First-principles data

* Ge3 Si2 Sn1 (Cmc21), (010) face, 10.5 Å film, hydrogen-capped: DFT-r2SCAN ionization potential (IP) 3.96 eV
* RuP (ruthenium monophosphide) (C2/m): DFT-PBEsol volume per atom 13.4 Å³/atom
* Ba1 Mg1 S2 (Pnma), (100) face, 14.3 Å film: DFT-r2SCAN specific surface energy 0.69 J m-2
* Ru3GaAl2 (Cmmm), neutral Ga vacancy, 24-atom cell, from the pure elements: DFT-r2SCAN defect formation energy 3.83 eV
* N5 Ti2 Zr3 (C2/m), Hf_Zr defect (site 1 of 2), 1 in 15: optPBE-vdW (remark: doubtful: it includes the strain energy of another functional's geometry) substitution energy E_sub -0.09 eV
* Ga1 O2 P1 S2 (P1), Sb_P defect, 1 in 6: DFT-HSE06 substitution energy E_sub 2.80 eV
* Ge1 Os4 Si3 (R3): SevenNet-0 (machine-learned potential) incompressibility 192 GPa
* Cd1 K1 Na1 S4 Sn1 (I-4): r2SCAN+rVV10 (remark: doubtful: it relaxed to a cell whose proportions differ from the given one's by over 8%) harmonic mean of the directional hole effective masses 0.909 m0
* C4 Mo1 Ti3 (C2/m): DFT-HSE06 calculated band gap 0.00 eV
* In3 Se2 (Fdd2), neutral Se_i defect, 30-atom cell: DFT-PBEsol maximum host-atom displacement Δr_max 2.225 Å
* C4 Ni1 Sc3 (Immm), Ti_Sc defect (8-fold site), 1 in 12: DFT-PBEsol average DOS within approximately ±0.4 eV of the Fermi level 0.321 states/eV per atom
* Nb5W4 (I4/mmm), Zr substituting for Nb (8-fold site), 1 in 15: DFT-r2SCAN lattice constant a 9.764 Å, lattice parameter c 3.227 Å, ⟨d⟩ from the doped site to its 8 NNs 2.876 Å, change in cell volume per atom 0.919 %
* N7 Nb5 Ta2 (P-6m2), P_N defect (site 3 of 4), 4.76% P: SG4 calculated energy gap between occupied and unoccupied states 0.000 eV
* Ag1 Ba1 Sn1 (P213), (001) face, 7.3 Å film: DFT-r2SCAN electron affinity 2.24 eV
* As1 C1 Zr3 (Cmcm): PET-OMAD-S (machine-learned potential) volume per atom 16.8 Å³/atom
* Co2 Cu3 Pt2 (C2/m), (001) face, 11.9 Å film: DFT-HSE06 calculated band gap 0.00 eV
* full-Heusler HfNi2Sn, (110) face, 11.0 Å film: TM vacuum work function 4.26 eV
* Ge2 Ni2 Pd1 W1 (P4mm), neutral Pd_Ni defect, 24-atom cell, from the pure elements: PET-OMat-S (machine-learned potential) defect formation energy 0.33 eV
* kotulskite (PdTe) (P63/mmc), (10-10) surface, 10.8 Å film: DFT-PBEsol vacuum work function 4.77 eV
* Al2S3 (aluminum sulfide) (C2/m), neutral V_S defect (site 2 of 3), 60-atom cell: DFT-HSE06 calculated largest eigenvalue gap in the neighborhood of the Fermi level 1.814 eV, calculated energy gap between occupied and unoccupied states 1.814 eV; vs experiment: undoped Al2S3 (P61): band gap = 4.1 eV
* IrSF (R3m), I substituting for S, 1 in 16: SevenNet-l3i5+D3(BJ) (machine-learned potential) substitution energy E_sub 1.21 eV
* Mg5PdAg4 (P4/mmm): DFT-r2SCAN formation energy from the elements -0.31 eV atom⁻¹
* Ag5 Hf1 (P4/mmm): DFT-PBEsol volume per atom 17.3 Å³/atom
* Pt3 Sr2 Zn6 (P-62m), (10-10) face, 6.7 Å film: SG4 (remark: doubtful: it includes the strain energy of another functional's geometry) specific surface energy 0.98 J m-2
* Au4 Nb1 (R-3m): DFT-r2SCAN average DOS within approximately ±0.2 eV of the Fermi level 0.464 states/eV per atom
* Cu5 Ru1 Ti6 (Cmm2), (010) face, 13.1 Å film: r2SCAN+rVV10 vacuum work function 4.35 eV
* Ba4 Ca5 Sr4 (I4/m): DFT-r2SCAN volume per atom 54.1 Å³/atom
* Mo6 Nb1 W1 (P4/mmm): DFT (LDA) average DOS within approximately ±0.4 eV of the Fermi level 0.535 states/eV per atom
* Hf6 Ir1 Sb2 (P31m), neutral V_Hf defect (13-fold site), 27-atom cell, from the pure elements: optB88-vdW (remark: doubtful: it includes the strain energy of another functional's geometry) defect formation energy 2.15 eV
* Pt1 S5 Se1 Sn2, neutral V_Sn defect (next to 5 S and 1 Se) in a sheet, 27-atom cell, from the pure elements: optB88-vdW (remark: doubtful: it includes the strain energy of another functional's geometry) defect formation energy 3.40 eV
* OsBiSe (P21/c), (001) surface, 12.0 Å film: PET-OMat-S (machine-learned potential) specific surface energy 0.92 J m-2
* Ga2 Hf1 Pt4 Y1 (P-6m2), (11-20) face, 8.6 Å film: DFT-HSE06 vacuum work function 4.28 eV